DFT results

We ran r²SCAN on tetragonal KBrF$_4$ (I4/mcm, No. 140) and found that its magnetization M is 0.00 Bohr magnetons per atom. We ran r²SCAN+rVV10 on tetragonal K$_2$HgO$_2$ (I4/mmm, No. 139) (remark: without LO-TO splitting) and found that its maximum zone-center phonon frequency (no LO-TO splitting) is 626 1/cm. When NaLiAg2O2 (Ibam) is calculated with r²SCAN, the electron effective mass for density of states calculations is 1.299 mₑ, the minimum directional electron effective mass is 0.698 mₑ, the electron effective mass in the heaviest direction is 1.569 mₑ, the splitting between the lowest and next conduction bands at the conduction band minimum is 1.27 eV, the density of states effective mass of holes m$_{dh}$ is 0.932 mₑ and the effective hole mass m$_h$* along the direction of smallest mass is 0.384 mₑ. When hexagonal AcBr$_3$ (P6$_3$/m, No. 176) is calculated with HSE06, the calculated lowest direct bandgap is 5.17 eV. We ran PBEsol on cubic LiNiBeSi (F$\bar{4}$3m, No. 216) and found that its resistivity of a square wire of width 8 nm at 300 K is 16.2 uOhm cm. We ran HSE06 on tetragonal ZnI$_2$ (P$\bar{4}$m2, No. 115) and found that its calculated lowest direct bandgap is 3.46 eV. Measurements on ZnI2 (I41/acd) find a band gap of 4.75 eV. We ran PBE on Zr3GaH (Pm-3m) and found that its E$_f$ is -0.42 eV per atom. When NaPo (P4/mmm) is calculated with r²SCAN+rVV10, the calculated electronic band gap is 0.00 eV. We ran optB86b-vdW on orthorhombic TlC$_2$N$_3$ (Cmcm, No. 63) and found that its crystallographic density D$_x$ is 4.46 g/cm^3 and its decomposition energy (negative if stable) is 277 meV atom⁻¹. When cubic Cs$_2$Sn$_2$O$_3$ (I2$_1$3, No. 199) is calculated with r²SCAN+rVV10, the ¹¹⁹Sn Mössbauer quadrupole splitting ΔE$_Q$ is 1.74 mm/s. We ran vdW-DF3-opt2 on orthorhombic Ca$_2$Br$_3$F (Pnma, No. 62) and found that its E$_f$ is -2.56 eV per atom. We ran r²SCAN+rVV10 on InS (R3m) and found that its E$_f$ is -0.69 eV per atom. In the lab, InS (Pnnm) shows a formation enthalpy of -33.6 kcal/mol (298 K, combustion calorimetry). When orthorhombic Ti$_2$TaAgCd (Fmm2, No. 42) is calculated with r²SCAN (remark: the magnetic order is undecided), the maximum local moment m$_{max}$ is 0.53 Bohr magnetons, the magnetisation μ$_{0M}$ is 0.01 T, the abs((N_↑ − N_↓)/(N_↑ + N_↓)) at E$_F$ is 1 % and the energy change from FM to the most stable non-FM ordering is -4 meV per magnetic atom. When Ga2GeTe (P-4m2) is calculated with r²SCAN, the average electron effective mass is 0.25 mₑ. When cubic Ba$_2$AgSb (Fm$\bar{3}$m, No. 225) is calculated with HSE06, the calculated lowest direct bandgap is 0.90 eV. When trigonal Si$_2$HI (P3m1, No. 156) is calculated with r²SCAN+rVV10, the effective hole mass m$_h$* along the direction of largest mass is 3.79 mₑ, the splitting between the top two valence bands at the VBM is 0.00 eV, the smallest splitting between the lowest and next conduction bands near the conduction band minimum is 0.59 eV, the smallest separation ΔE$_{min}$ to the next band for near-edge hole states is 0.00 eV, the energy separation between the CBM and the opposite-spin conduction band edge is 0.00 eV and the abs(E$_v$↑ − E$_v$↓) is 0.00 eV. When perovskite KMgH$_3$ is calculated with HSE06, the magnetization M is 0.00 Bohr magnetons per atom. We ran r²SCAN on tetragonal HfZrCu (I4mm, No. 107) and found that its λ$_{ep}$⟨(ħω)²⟩ with the r²SCAN functional is 79 meV² and its logarithmic average phonon frequency ω$_{log}$ in r2SCAN is 11.8 meV. We ran PBEsol on orthorhombic HfTaMo (Imma, No. 74) and found that its calculated electronic band gap is 0.00 eV. We ran r²SCAN+U on rhombohedral BeNiF$_6$ (R$\bar{3}$, No. 148) and found that its magnetization M is 0.00 Bohr magnetons per atom. When hexagonal CsCaH$_3$ (P6$_3$/mmc, No. 194) is calculated with r²SCAN, the E$_f$ is -0.41 eV per atom. We ran PBE on trigonal Ti$_2$Re (P$\bar{3}$m1, No. 164) and found that its crystallographic density D$_x$ is 9.90 g/cm^3, its decomposition energy (negative if stable) is -52 meV atom⁻¹, its E$_{coh}$ per atom is 6.44 eV per atom and its D(E$_F$) is 1.02 per eV per atom. When Hf2N2S (P-3m1) is calculated with r²SCAN, the crystallographic density D$_x$ is 9.73 g/cm^3, the decomposition energy (negative if stable) is 15 meV atom⁻¹ and the E$_{coh}$ per atom is 7.03 eV per atom. We ran HSE06 on NaZn2ScO4 (R3m) and found that its calculated lowest direct bandgap is 3.52 eV, its crystallographic density D$_x$ is 4.61 g/cm^3 and its decomposition energy (negative if stable) is 10 meV atom⁻¹.